At the r2SCAN level, Cl substituting for Mo at the coincidence interface of tetragonal MoSi2(110) with N-terminated wurtzite AlN(000-1) (on the most strongly compressed Mo site, 0.71 nm²/solute, 4:9 matched surface cells, rotated 0.1°, AlN strained by -2.8%/-3.1%) (remark: not checked against measurements; an idealized interface, with no sites tried inside the AlN) shows a segregation energy E_seg (zero: solute substituting in bulk MoSi2, negative: bound) of -3.29 eV.

At the r2SCAN level, Ti vacancy (V_Ti) diffusion in α-Ti (path: a nearest-neighbour hop in the basal plane) (remark: a loosely converged saddle; the same calculation in PBEsol missed its lab check) shows a lowest principal value of the migration dipole tensor, P_saddle − ⟨P_ground⟩ with the ground state averaged over its orientations (positive when it dilates the lattice) of -6.9 eV, an intermediate principal value of the saddle-point elastic dipole tensor relative to the orientation-averaged ground state (positive = expansive) of 0.4 eV and a max. principal value of the migration dipole tensor, transition state minus orientational average of the ground state (> 0 for expansion) of 6.0 eV.